Calculated properties

Compound  Case  Functional  Remark  Result
a-InGaZnO4 functionalized with OH at 6.9 groups/nm²  surface O atom (bonded to Ga and In, and to In of the adsorbate; 0.5 Å below the adsorbate-free surface's top heavy atom) beside the adsorbed product of the step O-H* + In(acac)3 → O-In(acac)2* + Hacac, adsorption density 0.86 nm⁻²  r²SCAN+rVV10  one small patch, and a learned potential made the glass; the surface is metastable, as it has a lower form; the product may have lower forms  bonded O–Ga distance 1.88 Å; bonded O–In distance 2.04 Å; interatomic distance of the O-In bond (substrate to adsorbate) 2.09 Å
bare Pt(111)  reaction Hf(NMe2)4 → Hf(NMe2)3* + NMe2* (dissociative adsorption), 1.07 nm² cell  r²SCAN+rVV10  not checked against measurements; its electronic state is in doubt  adsorption energy before reaction (negative if bound) -4.27 eV; reaction energy from separated reactants to product -3.44 eV; energy change from the separated reactants to the product, at the best site located -3.85 eV
amorphous AlN  reaction Al-N + H2O → Al-OH + H-N of one molecule with one Al-N bond, at one 1.87 Å bond picked as typical, with the attacked Al bonded to 4 N, and the leaving N to 3 Al at angles of 110° and 114° to the bond  r²SCAN+rVV10  a learned potential made the glass; other bonds change too; the molecule falls apart with no barrier; the attacked bond doesn't fully break  zero-point vibrational energy correction to the reaction energy (isolated molecule and bare glass as reactants) 0.14 eV
5-atom Rh cluster on the bare NiAl(110) surface  lowest in energy among the heaped or upright isomers  r²SCAN+rVV10  -  smallest Rh-Rh separation within the cluster 2.47 Å; shortest interatomic distance to Al in the surface 2.38 Å; total Bader charge of the cluster -2.71 e; net Hirshfeld spin moment of the cluster 4.9 Bohr magnetons; adhesion energy relative to the free cluster frozen in its supported geometry (positive = bound) 11.82 eV
vacancy of Se in free-standing monolayer MoSSe (Janus 2H)  -  r²SCAN+rVV10  such values missed their lab check  trap level E_t − E_v (0/1-) 1.40 eV; trap depth E_c − E_t (0/1-) 0.27 eV; ε(0/-1) vs. vacuum -4.48 eV
Ga-substituted polar orthorhombic Hf0.5Zr0.5O2 with Ga on 12.5% of cation sites and 3.12% of the O sites vacant to compensate it  (001) film with ε_xx = ε_yy = -2% in the film plane, one quasirandom Hf14Zr14Ga4O62 supercell, monodomain, index 1 for the long axis, index 3 for the polarization direction relative to fluorite  PBEsol  not checked against measurements  piezoelectric coefficient e33 -1.09 C/m²; piezoelectric coefficient e31 -1.13 C/m²; piezoelectric coefficient e32 -1.82 C/m²; piezoelectric coefficient e15 -0.07 C/m²; piezoelectric coefficient e24 0.71 C/m²
dissociative ionization of gaseous BiOF into BiF + O⁺ + 2 e⁻ by electron impact  -  ωB97M-V//ωB97X-D3(BJ)  not checked against measurements  thermochemical threshold at 0 K 17.25 eV
methylated amorphous SiO2 (a model of SiOCH), with 2.8 Si-CH3 and 1.4 OH per nm²  reaction Co(CO)3(NO) → Co(CO)2(NO)* + CO, 1.45 nm² cell  rev-vdW-DF2//r²SCAN+rVV10  r2SCAN+rVV10 missed its lab check on barriers; one patch of a glass that a learned potential made; the slab may have a lower form  activation energy E_a referenced to the adsorbed state 1.44 eV; ΔE‡ relative to the separated reactants 1.03 eV